Calculated properties

BaCaAu4Si4 (Cmmm) by r2SCAN+rVV10 -> average DOS within approximately ±0.4 eV of the Fermi level 0.324 states/eV per atom
SrVF6 (R-3m), +1% biaxial strain in the (11-20) plane by LDA+U -> computed bandgap 1.51 eV
Bi1 Cd1 In1 Te1 (R3m) by PET-OMat-S (machine-learned potential) -> formation energy per atom -0.20 eV atom⁻¹
CrRu2In (R-3m) by LDA (remark: not the ground state) -> computed bandgap 0.00 eV
LiSrCuF6 (P312) by PBEsol (remark: doubtful) -> electron effective mass 4.14 m_0
Co1 Mo3 Rh2 (P-6m2) by HSE06 -> average DOS within approximately ±0.2 eV of the Fermi level 0.747 states/eV per atom, DOS spin polarization near EF -4.81 %, largest atomic spin magnetic moment 2.131 Bohr magnetons
Cs1 I3 Rb2 (P-3m1) by PET-OMAD-S (machine-learned potential) -> formation energy per atom -1.62 eV atom⁻¹
Al2 Ba1 Mo1 O9 Sr2 (P-3m1) by r2SCAN+D3(BJ)-ATM -> highest zone-center phonon frequency of the computed cell 796.4 1/cm, enthalpy of mixing ΔH_mix from the P-3m1 end members Sr3Al2MoO9 and Ba3Al2MoO9 10.11 meV atom⁻¹